Formula & Symmetry & Functional & Result & measured \\
\hline
orthorhombic thallium cadmium chloride (TlCdCl$_{3}$) & Pnma & r2SCAN+rVV10 & E$_{form}$ -1.38 eV/atom & - \\
hexagonal ScPtGa & P$\bar{6}$2m & DFT-r2SCAN & magnetization M 0.00 μB per atom & - \\
Ti3Nb2Ge3 & P63/mcm & DFT-r2SCAN & volumetric mass density 6.78 g/cm^3; cohesion energy 5.46 eV/atom; density of states at the Fermi level 0.65 per eV per atom & - \\
monoclinic Li$_{2}$BaZn$_{2}$O$_{4}$ & C2/m & TASK & calculated min. direct gap minus E$_{g}$ (TASK mGGA) 0.00 eV & - \\
CsP$_{3}$Zn$_{4}$ & R$\bar{3}$m & DD-RSH-CAM with spin-orbit coupling & calculated DD-RSH-CAM E$_{g}$(min. direct) − E$_{g}$(fundamental) 0.27 eV & - \\
tetragonal potassium hexachlorotantalate(IV) (K$_{2}$TaCl$_{6}$) & I4/mmm & r2SCAN+rVV10 & site magnetic moment (max.) 0.53 Bohr magnetons; J$_{s}$ 0.00 T; min(E$_{non}$-FM) − E$_{FM}$ -8 meV per magnetic atom & - \\
tetragonal LuSeF & I4/mmm & DFT-r2SCAN & volumetric mass density 6.37 g/cm^3; energy above the lowest-energy combination of other phases 45 meV/atom; cohesion energy 5.65 eV/atom & - \\
tetragonal VMnNi$_{2}$Sb$_{2}$ & P$\bar{4}$m2 & r2SCAN+rVV10 & volumetric mass density 7.72 g/cm^3; energy above the lowest-energy combination of other phases 7 meV/atom; cohesion energy 4.29 eV/atom; density of states at the Fermi level 0.61 per eV per atom & - \\
tetragonal tantalum pentafluoride (TaF$_{5}$) & I4/mmm & r2SCAN+rVV10 & magnetization M 0.00 μB per atom & - \\
filled skutterudite LaFe$_{4}$Sb$_{12}$ & - & DFT-r2SCAN & volumetric mass density 7.84 g/cm^3; energy above the lowest-energy combination of other phases 46 meV/atom; cohesion energy 3.26 eV/atom; density of states at the Fermi level 0.23 per eV per atom & - \\
β-antimony tetroxide & C2/c & DFT-PBEsol & PBEsol (∂P/∂T)_V at 300 K 2.20 MPa/K & - \\
monoclinic CoMnO$_{3}$ & C2/m & DFT-r2SCAN & magnetization M 0.00 μB per atom & CoMnO3 (ilmenite, R-3): saturation moment per atom 0.14 μB (approximate, per formula unit) \\